r²SCAN run on half-Heusler IrNbGe, Ir_{Ge}^{×}, 48-atom supercell, elemental reference states finished: E_form = 3.74 eV
HSE06 run on trigonal MnBa3Sb2O6 in P-3m1 finished: net magnetization = 0.38 Bohr magnetons per atom
LDA run on Ga6SbAs5 in P31m (remark: doubtful: it includes the strain energy of another functional's geometry) finished: formation energy per atom = -0.26 eV per atom
HSE06 run on rhombohedral InSbGeTe4 in R3m, V_{Sb}^{×}, 28-atom supercell finished: calculated largest gap near EF = 0.497 eV, calculated E_gap (HOMO-LUMO) = 0.000 eV
HSE06+D3(BJ) run on trigonal Ga2In4Te3Se3 in P3m1 finished: calculated largest gap near EF = 0.956 eV, calculated E_gap (HOMO-LUMO) = 0.956 eV
optB88-vdW run on RbGeF2Cl in P21/m, (010) surface, 18.0 Å film (remark: doubtful: it includes the strain energy of another functional's geometry) finished: γ_surf = 0.27 J m-2
HSE06 run on β-CrRbCl3 (remark: not the ground state) finished: minimum nearest-neighbour distance = 2.372 Å
PBEsol run on Ag2InSbSe4 in Aem2 finished: average electron effective mass = 0.36 m0
r²SCAN run on tetragonal PdSrP in I41md, (100) facet, 8.4 Å thick film finished: average distance from each atom to its closest neighbor = 2.585 Å, slab thickness d between the centres of the outermost atoms = 6.566 Å, minimum nearest-neighbour distance = 2.301 Å
HSE06 run on monoclinic LiKCsSb in P21/m finished: mixing energy relative to K2LiSb and Cs2LiSb in the Cmcm structure = -0.083 meV per atom
r²SCAN run on trigonal Sn6PtSr2 in P-3m1, (0001) facet, 12.0 Å thick film (remark: doubtful: the cells may differ in a second way, such as a distortion that only some of them made, so their differences needn't come from the stated change) finished: γ_surf = 0.68 J m-2
r²SCAN run on tetragonal Ti4TaC5 in I4/m finished: near-Fermi-level density of states (DOS, window half-width ≈ 0.4 eV) = 0.199 states/eV per atom
r²SCAN run on ZrNi3Ge2 in P63/mmc, neutral Zr-on-Ni antisite (7-fold site), 36-atom cell finished: near-Fermi-level density of states (DOS, window half-width ≈ 0.4 eV) = 0.547 states/eV per atom
rVV10 run on monoclinic In2BiSbTe6 in Pm, 2D slab, 1 layer thick finished: cleaving energy = 0.43 J m-2
LDA run on YPt2Al in P63/mmc, (10-10) surface, 7.5 Å film (remark: doubtful) finished: near-Fermi-level density of states (DOS, window half-width ≈ 0.2 eV) = 0.501 states/eV per atom
r²SCAN run on BaSr4Ca8 in C2/m, (010) surface, 8.5 Å film finished: γ_surf = 0.41 J m-2
PET-MAD-S 1.6 (machine-learned potential) run on tetragonal AuCu2Y3 in P4/mmm finished: average volume per atom = 21.6 Å³ per atom
MACE-MPA-0 (machine-learned potential) run on monoclinic Ag2NiPd3V6 in C2/m finished: average volume per atom = 14.3 Å³ per atom
r²SCAN run on hexagonal ordered Sn0.5Si0.25Ge0.25 in P63mc finished: formation energy per atom = 0.08 eV per atom
r²SCAN run on cubic RuO2 in Pa-3, Y_{Ru}, 1/8 substitution finished: near-Fermi-level density of states (DOS, window half-width ≈ 0.4 eV) = 0.568 states/eV per atom
r²SCAN run on orthorhombic PtCaGe in Imm2, Ni_{Pt}, 1/8 substitution finished: near-Fermi-level density of states (DOS, window half-width ≈ 0.4 eV) = 0.373 states/eV per atom
r²SCAN run on TaCo3 in I4/mmm, (100) surface, 5.4 Å film finished: vacuum work function = 4.41 eV
MACE-MPA-0 (machine-learned potential) run on tetragonal ordered Hf0.8Ti0.2C in I4/m, (100) facet, 7.2 Å thick film finished: γ_surf = 2.59 J m-2
HSE06+D3 run on γ-InSe in R3m, sheet, 3 layers finished: average distance from each atom to its closest neighbor = 2.640 Å, distance between the outermost atomic planes = 22.36 Å, average interlayer spacing = 8.533 Å
r²SCAN run on monoclinic YLaS3 in P21/m, (110) facet, 10.6 Å thick film finished: γ_surf = 0.77 J m-2
PET-OMat-S (machine-learned potential) run on tetragonal Pt9NbZr2 in P4/mmm, Nb_{Zr}^{×}, 24-atom supercell, elemental reference states finished: E_form = 2.06 eV
r²SCAN run on trigonal Al6As5Sb in P3m1 finished: cell length a = 4.073 Å, length of lattice vector c = 19.98 Å
r²SCAN run on D03 GaFe3, Ge_{Ga}, 1/8 substitution finished: substitution energy E_sub = 0.22 eV
r2SCAN+D3(BJ) run on trigonal SnTaHfS6 in P3m1, V_{S}^{×} (site 1 of 6), 36-atom supercell finished: near-Fermi-level density of states (DOS, window half-width ≈ 0.4 eV) = 0.334 states/eV per atom
HSE06 run on orthorhombic CuYO3 in Pbcm, N_{O} (next to 2 Cu), 1/24 substitution finished: calculated largest gap near EF = 2.159 eV, calculated E_gap (HOMO-LUMO) = 2.159 eV, total spin magnetic moment of the cell = 1 μB, highest spin magnetic moment among all atomic sites = 0.788 μB
OFR2 run on Pd3Mo2, slab cut parallel to the (001) plane, ~10 Å slab cut parallel to {100} of the cubic parent structure, with Ag occupying the outermost Pd sites finished: near-Fermi-level density of states (DOS, window half-width ≈ 0.2 eV) = 1.007 states/eV per atom
PBEsol+D3(BJ) run on orthorhombic Ag2CaBaTeSF2 in Imm2 (remark: doubtful: it includes the strain energy of another functional's geometry) finished: mixing energy relative to BaCaAg2Te2F2 and BaCaAg2S2F2 in the P4mm structure = 28.68 meV per atom